Compound, Case, Method, Remark, Result
"Y₂O₃(111) (bixbyite, clean surface)", "Br atom (bonded to 3 Y of the surface) of reacted HBr (split into Br (on Y) and H (on O)), coverage 0.52 per nm²", PBEsol ΔSCF on r2SCAN+rVV10 geometries, "its lab check passed, but had no case like this; other products may be lower", "Br 3d5/2 BE (vs. E_vac of the adsorbate-free surface, one-point calibration to experiment) 73.78 eV"
0.25 ML O(hcp)/Ru(0001)-(2×2), "Br atom (bonded to Ti, and to 2 Ru of the surface; Br-Ti 2.61 Å, Br-surface Ru 2.60 to 2.75 Å) of intact adsorbed TiBr4, coverage 0.99 per nm²", PBEsol ΔSCF on r2SCAN+rVV10 geometries, "its lab check passed, but had no case like this; partly dissociated, with a bond stretched by over 18%; at best metastable, as a reacted form is lower; a bond of the surface opens", "binding energy of the Br 3d5/2 photoemission line (zero at the Fermi level, calibrated using one measured line) 69.47 eV"